Calculated properties

We ran BLYP+U on the (110) surface of Mn2As2O7 (C2/m) (10.4 Å film) (remark: not the ground state) and found that its highest spin moment of any atom is 4.646 Bohr magnetons.